{"formula": "Si₂N dangling-bond center near the Si(001)–Si3N4 interface after F addition", "case": "distance from interface 1 into the amorphous Si3N4: 4.4 Å", "xc": "HISS", "remark": "one site in one model; the site was built around H, so may be tight; a lower structure may be missing; not checked against measurements", "passivation reaction energy (negative if exothermic) exchanging atoms with F2 molecules (Fermi level at mid-gap of Si) [eV]": -0.98, "passivation reaction energy (negative if exothermic) from HF, releasing 1/2 H2 (Fermi level at mid-gap of Si) [eV]": 2.06}
{"formula": "4H-carborundum", "case": "(P(C) + H(i)) complex, quasi-cubic (k) C site, total magnetic moment 0 μB for q = +2 and 1 μB for q = +1, metastable configuration for q = +1", "xc": "HSE06", "remark": "one charge is never the lowest (negative U); it has rearranged away from the named sites; the pair isn't bound at some charges; one vibration describes it poorly; from an extrapolated curve; such barriers missed their lab check, and real ones can be far lower", "classical capture barrier from the configuration-coordinate curves (electron capture at charge +2) [eV]": 0.00, "Marcus capture barrier (electron capture at charge +2) [eV]": 0.00}
{"formula": "Ga-Zn-O in the amorphous phase (Ga:Zn at. ratio 5:1)", "case": "Ga atom (bonded to 4 O; 3.43 Å from the defect) at interstitial H (charge +1; as a hydroxyl; nearest metals Ga at 2.3 Å, Zn at 2.4 Å, Zn at 2.8 Å, Ga at 3.0 Å and Ga at 3.3 Å)", "xc": "r²SCAN", "remark": "not checked against measurements; a learned potential made the glass; without the cell's charged background, about 0.2 eV higher per unit of positive charge; with the core hole its sign may differ", "initial-state Ga 1s binding-energy shift (relative to its element's mean in the defect-free film) [eV]": 0.14, "initial-state Ga 1s binding-energy shift (relative to the same atom without the defect) [eV]": 0.07}
{"formula": "CuCl(110)", "case": "reaction Cu(tfac)* → Cu vacancy + Cu(tfac)(g) (tfac = trifluoroacetylacetonate) at a top Cu atom (originally bonded to 3 Cl), 1.60 nm² cell", "xc": "HSE06-D3(BJ)//r2SCAN+rVV10", "remark": "not checked against measurements; the whole slab distorted, so it may not be the real surface", "desorption energy of the etch product [eV]": 2.26}
{"formula": "gas-phase conversion of Sn(OH)Cl to Sn(OH)2 via protonolysis by H2O with release of HCl", "xc": "ωB97X-D3(BJ)", "Sn-Cl distance (reacting bond in the first reactant) [Å]": 2.37, "Sn-Cl Mayer bond order (reacting bond in the first reactant)": 0.94, "Hirshfeld charge on the Sn in the first reactant [e]": 0.52, "H-O distance (reacting bond in the second reactant) [Å]": 0.96, "H-O Mayer bond order (reacting bond in the second reactant)": 1.00}
{"formula": "Ni(TMEDA)Cl2* + Si* → Ni(TMEDA)Cl* + SiCl* on Ni(111)", "case": "tmeda: tetramethylethylenediamine", "xc": "harmonic transition-state theory on optB88-vdW//rev-vdW-DF2", "remark": "the same calculation in rev-vdW-DF2 missed its lab check on barriers; the path may rise further; only an estimate, as no saddle converged", "log10 of the forward rate constant in s⁻¹ (200 °C, per site at unit coverages)": 13.0, "log10 of the forward rate constant in s⁻¹ (300 °C, per site at unit coverages)": 13.1, "log10 of the forward rate constant in s⁻¹ (400 °C, per site at unit coverages)": 13.1, "log10 of the backward rate constant in s⁻¹ (300 °C, per site at unit coverages)": 3.3}
{"formula": "dehydrated amorphous SiO2 with strained, exposed Si sites and 1.4 free OH/nm²", "case": "surface O atom (bonded to 2 Si, and to Hf of the adsorbate; 0.5 Å below the adsorbate-free surface's top heavy atom) beside intact adsorbed HfCp2Cl2, adsorbate coverage of 0.69 per nm²", "xc": "r2SCAN on r2SCAN+rVV10 geometries", "remark": "one small patch, and a learned potential made the glass; the surface is metastable, as it has a lower form", "Bader charge of O (ground state) [e]": -1.53, "Bader charge of O (with the core hole, counting its charge) [e]": -0.92}
{"formula": "reaction Al(N(CH3)2)2(CH3O)* → Al(N(CH3)2)2* + CH3O* on Al-terminated D023-ZrAl3(110)", "xc": "optB88-vdW//rev-vdW-DF2", "remark": "this method puts whole depositions too far uphill", "reaction energy (each species adsorbed separately) [eV]": 0.18}